DFT results

At the DFT (r2SCAN) level, BiYLa2O4Te2 (space group Amm2, No. 38) shows a min. optical phonon freq. at Γ (imag. as negative) of 59.34 1/cm.
At the WC level, NiPdScMg (space group F-43m, No. 216) shows a min. optical phonon freq. at Γ (imag. as negative) of 131.4 1/cm.
According to DFT (PBEsol), Nb2Mo5Co (space group Pmmm) has a min. optical phonon freq. at Γ (imag. as negative) of 110.0 1/cm.
According to PET-OMat-S (machine-learned potential), Cr2Cu2Sr2TeS5 (space group Pm, No. 6) has a min. optical phonon freq. at Γ (imag. as negative) of 59.64 1/cm.
According to DFT (PBEsol), RbInS2 (space group R-3m) has a min. optical phonon freq. at Γ (imag. as negative) of 70.70 1/cm.
At the PET-OMAD-S (machine-learned potential) level, AlCu3Te4 (space group I-42m, No. 121) shows a min. optical phonon freq. at Γ (imag. as negative) of 52.86 1/cm.
At the PET-OMat-S (machine-learned potential) level, K2HgSe2 (space group C2/m) shows a min. optical phonon freq. at Γ (imag. as negative) of 17.09 1/cm.
According to DFT (PBEsol), Ti4TaNb3 (space group P4/mmm, No. 123) has a min. optical phonon freq. at Γ (imag. as negative) of 34.70 1/cm.
According to DFT (PBEsol), Mg2Ta2O7 (space group Fd-3m) has a min. optical phonon freq. at Γ (imag. as negative) of -124.4 1/cm, a direction-averaged optical dielectric constant of 5.089, a direction-averaged n(0) of 2.256 and a Δn (n_e − n_o) of 0.000.
At the PET-MAD-S 1.6 (machine-learned potential) level, Al2Hf2C (space group R-3m, No. 166) shows a min. optical phonon freq. at Γ (imag. as negative) of 69.59 1/cm.
According to PET-OMat-S (machine-learned potential), Ni8Sb2P (space group C2/m, No. 12) has a min. optical phonon freq. at Γ (imag. as negative) of 65.34 1/cm.
According to DFT (PBEsol), W5SiN6 (space group P3m1, No. 156) has a min. optical phonon freq. at Γ (imag. as negative) of 36.12 1/cm.
At the PET-OMat-S (machine-learned potential) level, Al9V2Sr (space group P6/mmm, No. 191) shows a min. optical phonon freq. at Γ (imag. as negative) of 36.34 1/cm.
At the MACE-MPA-0 (machine-learned potential) level, Ni2Zr2GeSb (space group I-42d, No. 122) shows a min. optical phonon freq. at Γ (imag. as negative) of 121.6 1/cm.
At the SevenNet-0 (machine-learned potential) level, RuAg3F7 (space group Cm, No. 8) shows a min. optical phonon freq. at Γ (imag. as negative) of 21.38 1/cm.
At the BEEF-vdW level, NbTaN (space group P4/nmm, No. 129) shows a min. optical phonon freq. at Γ (imag. as negative) of 95.36 1/cm.
At the MACE-MPA-0 (machine-learned potential) level, PtAlCu10 (space group P-62m, No. 189) shows a min. optical phonon freq. at Γ (imag. as negative) of 65.45 1/cm.
At the SevenNet-0+D3(BJ) (machine-learned potential) level, Sn2CdMgO4 (space group Pmm2, No. 25) shows a min. optical phonon freq. at Γ (imag. as negative) of 37.59 1/cm.
At the PET-OMAD-S (machine-learned potential) level, ScHf2N3 (space group P-3m1) shows a min. optical phonon freq. at Γ (imag. as negative) of 113.8 1/cm.
According to PET-OMat-S (machine-learned potential), SnNiCuAg (space group Pmmm, No. 47) has a min. optical phonon freq. at Γ (imag. as negative) of 48.76 1/cm.
According to DFT (PBEsol), Ru4W (space group I4/m, No. 87) has a min. optical phonon freq. at Γ (imag. as negative) of 134.6 1/cm.
At the MACE-MPA-0 (machine-learned potential) level, Ba4PBiS (space group I4mm, No. 107) shows a min. optical phonon freq. at Γ (imag. as negative) of -67.48 1/cm.
According to PET-OMAD-S+D3(BJ) (machine-learned potential), HgAg2GeS4 (space group I-42m, No. 121) has a min. optical phonon freq. at Γ (imag. as negative) of 22.08 1/cm.
At the SevenNet-0 (machine-learned potential) level, InFe3 (space group P63/mmc, No. 194) shows a min. optical phonon freq. at Γ (imag. as negative) of 70.27 1/cm.